| compound | space group | case | method | remark | ΔE<sub>sub</sub> [eV] |
|---|---|---|---|---|---|
| HgZn<sub>4</sub>Te<sub>5</sub> | I-4m2, tetragonal | As dopant on a Te site (site 1 of 3), on 1 of 25 sublattice sites | r2SCAN+D3(BJ) | doubtful: it includes the strain energy of another functional's geometry | 1.25 |